Calculated properties

reaction Mo(C6H6)(CO)3(g) + 3/2 (CH3)2NNH2(g) → Mo(s) + C6H6(g) + 3/2 HN(CH3)2(g) + 3/2 CO2(g) + 3/2 HCN(g); CCSD(T) with measured sublimation enthalpies; reaction enthalpy at 298 K: -1.35 eV
reaction Rh(CH2CHCH2)(CO)2(g) + 6 HCOOH(g) → Rh(s) + 11 CO(g) + 11/2 H2(g) + 3 H2O(g); ωB97M(2) with measured sublimation enthalpies (remark: the same calculation in ωB97M-V missed its lab check); reaction enthalpy at 298 K: 5.86 eV
reaction 3 Al(CH3CH(CH2)CH3)3(g) + Ti(N(CH3)2)3Cp(g) → Al3Ti(s) + 9 CH3C(CH2)CH3(g) + 3 CH3NCH2(g) + 5/2 C2H4(g) + 7/2 H2(g); CCSD(T) with measured sublimation enthalpies and rev-vdW-DF2's formation energy of the solid; reaction enthalpy at 298 K: 9.56 eV
the reaction 3 NiCp(NO)(g) + AlCl3(g) + 21/2 H2(g) → Ni3Al(s) + 3 CpH(g) + 3 HCl(g) + 3 NH3(g) + 3 H2O(g); ωB97M-V with measured sublimation enthalpies and rev-vdW-DF2's formation energy of the solid (remark: this method missed its lab check); reaction enthalpy at 298 K: -12.37 eV
reaction Rh(CH2CHCH2)3(g) + Al(C2H5)3(g) → RhAl(s) + 5/2 CH3CHCH2(g) + 15/4 C2H4(g); ωB97M(2) with measured sublimation enthalpies and rev-vdW-DF2's formation energy of the solid (remark: the same calculation in ωB97M-V missed its lab check); reaction enthalpy at 298 K: -1.05 eV
reaction ScCp3(g) + 5/2 [AlI3]2(g) + 8 H2(g) → Al3Sc(s) + 2 AlCp(g) + CpH(g) + 15 HI(g); ωB97M(2) with measured sublimation enthalpies and rev-vdW-DF2's formation energy of the solid (remark: the same calculation in ωB97M-V missed its lab check); reaction enthalpy at 298 K: 19.82 eV
reaction 1/2 [CoCl2]2(g) + 6 SiHCl3(g) → CoSi(s) + 5 SiCl4(g) + 3 H2(g); ωB97M(2) with measured sublimation enthalpies and rev-vdW-DF2's formation energy of the solid (remark: the same calculation in ωB97M-V missed its lab check); reaction enthalpy at 298 K: -2.89 eV
reaction 2 Ru(Me-amd)2(CO)2(g) + 3 SiH4(g) → Ru2Si3(s) + 6 C2H4(g) + 4 HCN(g) + 4 CO(g) + 4 H2(g) + 4 NH3(g), Me-amd: N,N'-dimethylacetamidinate; ωB97M-V with measured sublimation enthalpies and rev-vdW-DF2's formation energy of the solid (remark: this method missed its lab check); reaction enthalpy at 298 K: 3.78 eV
reaction Co(iPr-dad)2(g) + 3/2 Al(CH3)2Cl(g) → CoAl(s) + 1/2 AlCl3(g) + 23/6 CH3CHCH2(g) + 4 HCN(g) + 7/2 CH4(g), iPr-dad: 1,4-diisopropyl-1,4-diazabutadiene; ωB97M-V with measured sublimation enthalpies and rev-vdW-DF2's formation energy of the solid (remark: this method missed its lab check); reaction enthalpy at 298 K: 3.52 eV
the reaction Nb(CH3)3Cl2(g) + 3/2 Si2H6(g) → NbSi2(s) + SiCl2(g) + 3 H2(g) + 3 CH4(g); CCSD(T) with measured sublimation enthalpies and rev-vdW-DF2's formation energy of the solid; reaction enthalpy at 298 K: -4.17 eV
reaction Ir(C2H4)2(acac)(g) + 47/2 H2O2(g) → Ir(s) + 9 CO2(g) + 31 H2O(g), acac: acetylacetonate; ωB97M(2) with measured sublimation enthalpies (remark: the same calculation in ωB97M-V missed its lab check); reaction enthalpy at 298 K: -78.36 eV
reaction Ru(C6H6)(tmm)(g) + 10 HCOOH(g) → Ru(s) + 20 CO(g) + 16 H2(g), tmm: trimethylenemethane; ωB97M(2) with measured sublimation enthalpies (remark: the same calculation in ωB97M-V missed its lab check); reaction enthalpy at 298 K: 14.01 eV